According to RPBE, the (101) Mg2Pt2SnSi surface in P2_1/m has a hydrogen adsorption energy calculated with the RPBE functional of -0.06 eV, a RPBE-calculated adsorption energy E_ads for CH3 of 0.92 eV and a RPBE ΔΔE_ads (H − CH3) of -0.98 eV.
At the RPBE level, the (100) rock salt NpSb surface shows a hydrogen adsorption energy calculated with the RPBE functional of 0.87 eV.
According to RPBE, the (010) Tb2Ni2Cd surface in Cmmm has a hydrogen adsorption energy calculated with the RPBE functional of -0.62 eV, a RPBE-calculated adsorption energy E_ads for CH3 of 0.51 eV and a RPBE ΔΔE_ads (H − CH3) of -1.13 eV.
At the RPBE level, the (21-30) NiAs-type NiBi surface in P6_3/mmc shows a hydrogen adsorption energy calculated with the RPBE functional of -0.35 eV, an oxygen adsorption energy calculated with the RPBE functional of 0.87 eV and a ΔE_H* − ΔE_O* (RPBE) of -1.21 eV.
According to RPBE, the (001) La2Rh2InSnGe2 surface in Immm has a hydrogen adsorption energy calculated with the RPBE functional of -0.04 eV, a RPBE-calculated adsorption energy E_ads for CH3 of 0.87 eV and a RPBE ΔΔE_ads (H − CH3) of -0.91 eV.
According to RPBE, the (110) surface of ZrTi4Te4 in I4/m has a hydrogen adsorption energy calculated with the RPBE functional of -0.30 eV.
At the RPBE level, the (131) LaCoSi2 surface in Cmcm shows a hydrogen adsorption energy calculated with the RPBE functional of -0.23 eV, a nitrogen adsorption energy calculated with the RPBE functional of -0.78 eV and a ΔE_H* − ΔE_N* (RPBE) of 0.55 eV.
At the RPBE level, the (010) TaPd2 surface in Immm shows a hydrogen adsorption energy calculated with the RPBE functional of -0.46 eV, a RPBE-calculated adsorption energy E_ads for CO of -1.23 eV and a RPBE ΔΔE_ads (H − CO) of 0.77 eV.
At the RPBE level, the (111) surface of beta-WB in Cmcm shows a hydrogen adsorption energy calculated with the RPBE functional of -0.14 eV.
According to RPBE, the (0001) surface of MgNb2B6 in P6/mmm has a hydrogen adsorption energy calculated with the RPBE functional of -0.58 eV, a RPBE-calculated adsorption energy E_ads for CH3 of 0.10 eV and a RPBE ΔΔE_ads (H − CH3) of -0.68 eV.
According to RPBE, the (100) Rh3PbGe2 surface in P2_1/c has a hydrogen adsorption energy calculated with the RPBE functional of -0.16 eV, a RPBE-calculated adsorption energy E_ads for CH3 of 1.17 eV and a RPBE ΔΔE_ads (H − CH3) of -1.33 eV.
According to RPBE, the (111) TiCo2Ni surface in P4/mmm has a hydrogen adsorption energy calculated with the RPBE functional of -0.68 eV, a nitrogen adsorption energy calculated with the RPBE functional of -0.84 eV and a ΔE_H* − ΔE_N* (RPBE) of 0.15 eV.
At the RPBE level, the (101) NpCu2Si2 surface in I4/mmm shows a hydrogen adsorption energy calculated with the RPBE functional of -0.60 eV, a RPBE-calculated adsorption energy E_ads for CO of -1.55 eV and a RPBE ΔΔE_ads (H − CO) of 0.95 eV.
According to RPBE, the (10-11) Pt2Bi3Sb surface in R-3 has a hydrogen adsorption energy calculated with the RPBE functional of 0.06 eV, a RPBE-calculated adsorption energy E_ads for CO of -0.60 eV and a RPBE ΔΔE_ads (H − CO) of 0.66 eV.
At the RPBE level, the (11-2) NiCuZn surface in C2/m (remark: relaxed again to a volume 8% larger than its try's) shows a hydrogen adsorption energy calculated with the RPBE functional of -0.34 eV.
According to RPBE, the (101) surface of MgNiCu in Imma has a hydrogen adsorption energy calculated with the RPBE functional of -0.57 eV.
At the RPBE level, the (101) V4ZnGe3 surface in I4/mcm shows a hydrogen adsorption energy calculated with the RPBE functional of -0.48 eV, a nitrogen adsorption energy calculated with the RPBE functional of -1.12 eV and a ΔE_H* − ΔE_N* (RPBE) of 0.64 eV.
According to RPBE, the (10-11) surface of SrIr3B2 in P6/mmm has a hydrogen adsorption energy calculated with the RPBE functional of -0.62 eV.
At the RPBE level, the (001) HfVAs surface in I4/mmm shows a hydrogen adsorption energy calculated with the RPBE functional of -0.13 eV.
According to RPBE, the (110) ScCu2Al surface in Fm-3m has a hydrogen adsorption energy calculated with the RPBE functional of -0.52 eV, a RPBE-calculated adsorption energy E_ads for CH3 of 0.52 eV and a RPBE ΔΔE_ads (H − CH3) of -1.04 eV.
According to RPBE, the (010) VNi2Pd4Pt3 surface in Pm has a hydrogen adsorption energy calculated with the RPBE functional of -0.44 eV, a RPBE-calculated adsorption energy E_ads for OH of -0.97 eV and a RPBE ΔΔE_ads (H − OH) of 0.54 eV.
According to RPBE, the (001) Ca2MgZn2 surface in P4/mbm has a hydrogen adsorption energy calculated with the RPBE functional of -0.52 eV.
At the RPBE level, the (001) AcPd2Ga2 surface in I4/mmm shows a hydrogen adsorption energy calculated with the RPBE functional of -0.29 eV, a RPBE-calculated adsorption energy E_ads for CO of -0.98 eV and a RPBE ΔΔE_ads (H − CO) of 0.69 eV.
According to RPBE, the (210) LaRhBi surface in Pnma has a hydrogen adsorption energy calculated with the RPBE functional of -0.25 eV, a RPBE-calculated adsorption energy E_ads for CH3 of 0.78 eV and a RPBE ΔΔE_ads (H − CH3) of -1.03 eV.
According to RPBE, the (001) TiNbPd8 surface in Pmm2 has a hydrogen adsorption energy calculated with the RPBE functional of -0.11 eV, a RPBE-calculated adsorption energy E_ads for OH of 0.74 eV and a RPBE ΔΔE_ads (H − OH) of -0.85 eV.
At the RPBE level, the (100) Nb6VS8 surface in P2/m shows a hydrogen adsorption energy calculated with the RPBE functional of -0.47 eV.
According to RPBE, the (01-12) NiInSn surface in R-3m has a hydrogen adsorption energy calculated with the RPBE functional of 0.06 eV, a RPBE-calculated adsorption energy E_ads for CO of -0.82 eV and a RPBE ΔΔE_ads (H − CO) of 0.88 eV.
According to RPBE, the (0001) surface of ZrAuGa in P-6m2 has a hydrogen adsorption energy calculated with the RPBE functional of -0.50 eV.
At the RPBE level, the (310) Ni2Ga surface in C2/m shows a hydrogen adsorption energy calculated with the RPBE functional of -0.60 eV, a RPBE-calculated adsorption energy E_ads for CH3 of 0.80 eV and a RPBE ΔΔE_ads (H − CH3) of -1.40 eV.
According to RPBE, the (131) SmCoSi2 surface in Cmcm has a hydrogen adsorption energy calculated with the RPBE functional of -0.31 eV, a nitrogen adsorption energy calculated with the RPBE functional of -0.67 eV and a ΔE_H* − ΔE_N* (RPBE) of 0.37 eV.
At the RPBE level, the (100) Sm3Co2Ge4 surface in C2/m shows a hydrogen adsorption energy calculated with the RPBE functional of -0.73 eV, a RPBE-calculated adsorption energy E_ads for CH3 of 0.13 eV and a RPBE ΔΔE_ads (H − CH3) of -0.85 eV.
At the RPBE level, the (112) ErNi2Si2 surface in P4/nmm shows a hydrogen adsorption energy calculated with the RPBE functional of -0.39 eV, a nitrogen adsorption energy calculated with the RPBE functional of -0.31 eV and a ΔE_H* − ΔE_N* (RPBE) of -0.08 eV.